Calculated properties

| compound | system | method | remark | principal ¹⁸³W hyperfine coupling constant (smallest in magnitude) [MHz] | tungsten-183 principal hyperfine parameter (middle by magnitude) [MHz] | A(¹⁸³W) principal value (largest in magnitude) [MHz] |
|---|---|---|---|---|---|---|
| zinc-blende gallium(III) arsenide | W interstitial defect, charge +1, spin 1/2, about C3v symmetry, nucleus: W with 4 Ga at 2.57 to 2.74 Å and 6 As at 2.78 to 2.89 Å, part of the defect and with the most spin | HSE06 | transition-metal guests' couplings missed their lab check; much of the isotropic part may be the PAW potential's error; the PAW potential made test molecules' isotropic parts too large; the orbital term is left out, and may be large; the isotropic part lacks core polarization; in a test radical the isotropic part was over 25% off the all-electron value | -32.8 | -83.1 | -83.1 |
| tetragonal rutile stannic oxide | W at the Sn position, charge +1, spin 1/2, about D2h symmetry, nucleus: W with 6 O at 1.95 to 1.99 Å, part of the defect and with the most spin | HSE06 | transition-metal guests' couplings missed their lab check; sensitive to the k-mesh; much of the isotropic part may be the PAW potential's error; the PAW potential made test molecules' isotropic parts too large; the orbital term is left out, and may be large; the isotropic part lacks core polarization; in a test radical the isotropic part was over 25% off the all-electron value | -61.1 | -68.3 | -165 |